* amorphous SiO2 with 4.1 OH per 100 Å² of surface, reaction O-[C6H15Si]* + Ru(EtCp)2 → O-Ru(EtCp)* + [C6H15Si]EtCp (Ru(EtCp)2 = bis(ethylcyclopentadienyl)ruthenium) at a full inhibitor layer of butyl(dimethylamino)dimethylsilane (bound by SiMe2(nBu)(NMe2) + H* → SiC6H15* + C2H7N; 2.1 per nm²), less one molecule per cell,, 1.45 nm² supercell, gas pressure 10 Pa: transition-state theory on HSE06-D3(BJ)//r2SCAN+rVV10 (remark: not checked against measurements; a higher saddle may lie on the way; from a constrained structure, not a true saddle; one patch of a glass that a learned potential made; the slab has a lower form; with estimated vibrations) log10 of the net rate per site in s⁻¹, ignoring competing reactions (150 °C) -41.1, log10 of the net rate per site in s⁻¹, ignoring competing reactions (250 °C) -33.7, log10 of the net rate per site in s⁻¹, ignoring competing reactions (350 °C) -28.7